Calculated properties

We ran RPBE//r2SCAN+rVV10 on the reaction O-Ni(EtCp)* + H2O → O-Ni(OH)* + EtCpH (co-reactant's ligand exchange; following O-H* + Ni(EtCp)2 → O-Ni(EtCp)* + EtCpH; the grafted Ni is bonded to one O and one OH of the surface) on α-cristobalite SiO2(101) with 4.9 single silanols per nm² (1.63 nm² cell) (remark: not checked against measurements) and found that its reactant adsorption energy (negative if bound) is -0.44 eV, its reaction energy ΔE, separated reactants → separated products is 0.39 eV, its energy of the adsorbed products relative to the separated reactants, before desorption is 0.45 eV and its E_des (product) is -0.06 eV.